Computed values

Within r²SCAN+rVV10 with HSE06 band edges, Ba4Ta2O9(0001)/hexagonal molybdenum ditelluride (0001) is found to have a valence band lineup (Ba4Ta2O9 measured from MoTe2) of 0.138 eV and a conduction band lineup (Ba4Ta2O9 measured from MoTe2) of 4.53 eV.
MgBe2N2(0001) with a niobium-tin(111) overlayer was studied in r²SCAN+rVV10 with HSE06 band edges (remark: this method failed a lab check: a barrier's change between two metals on one substrate), where its barrier height ΦBn equals 2.86 eV and its barrier height ΦBp equals 2.56 eV.
Within r²SCAN+rVV10, zirconium oxysulfide (110)/copper aluminum diselenide (110) is found to have a work of separation of 1.24 J m-2, a minimum atom–atom distance between film and substrate of 1.89 Å and an interface dipole of -0.345 eV.
ruthenium aluminide (110)/hafnium diboride (10-11), fit 2 was studied in r²SCAN+rVV10, where its work of separation equals 4.28 J m-2, its minimum atom–atom distance between film and substrate equals 2.12 Å and its contact potential difference V_CPD equals 0.495 eV.
Within r²SCAN+rVV10, Fm-3m Cu(111) on Pbcn V2C(010) is found to have a work of separation of 3.66 J m-2, a minimum atom–atom distance between film and substrate of 2.03 Å and a contact potential difference V_CPD of 1.28 eV.
yttrium fluoride (010)/aluminum phosphide (110) was studied in r²SCAN+rVV10, where its work of separation equals 0.767 J m-2, its minimum atom–atom distance between film and substrate equals 1.73 Å and its interface dipole equals -1.07 eV.
K on Si(111) was studied in r²SCAN with HSE06 band edges, where its barrier height ΦBn equals 0.855 eV and its barrier height ΦBp equals 0.264 eV. When K on Si is measured, the Schottky barrier for electrons is 0.73 eV ((111) face, 80 K, n-type Si, polycrystalline metal, UHV cleaved, C-V).
Within r²SCAN, the Rh impurity in Ni at T = 700 K is found to have a segregation free energy at grain boundaries (ΔF_seg) of -0.234 eV, a strongest segregation energy of -0.447 eV and a solute relaxation volume of 4.21 Å^3.
Within r²SCAN+rVV10, P4mm BaTiO3(100) on Cmme Pb2OClF(010) is found to have a work of separation of 0.555 J m-2, a minimum atom–atom distance between film and substrate of 2.47 Å and an interface dipole of -0.00745 eV.
Within HSE06 with spin–orbit coupling, Al0.4375Ga0.5625As0.3125Sb0.6875/In0.5625Al0.1875Ga0.25As0.625Sb0.375 on GaSb(001) is found to have a conduction band lineup (In0.5625Al0.1875Ga0.25As0.625Sb0.375 measured from Al0.4375Ga0.5625As0.3125Sb0.6875) of -0.546 eV, a valence band lineup (Al0.4375Ga0.5625As0.3125Sb0.6875 measured from In0.5625Al0.1875Ga0.25As0.625Sb0.375) of 0.131 eV, a calculated energy gap of Al0.4375Ga0.5625As0.3125Sb0.6875 of 0.940 eV and a calculated energy gap of In0.5625Al0.1875Ga0.25As0.625Sb0.375 of 0.524 eV.
the zirconium silicon selenide/molybdenum disulfide monolayer junction was studied in r²SCAN+rVV10, where its work of separation without relaxation equals 0.295 J m-2, its sheet-to-surface distance equals 3.37 Å, its contact work function equals 4.91 eV and its change in vacuum level upon adsorption of the 2D material equals 0.126 eV.
β-Ga1.75In0.25O3/β-Ga2O3 on β-Al0.25Ga1.75O3(−201) was studied in a dielectric-dependent hybrid with spin–orbit coupling, where its conduction band lineup (β-Ga2O3 measured from β-Ga1.75In0.25O3) equals 0.0493 eV, its calculated energy gap of β-Ga1.75In0.25O3 equals 4.90 eV and its calculated energy gap of β-Ga2O3 equals 5.12 eV.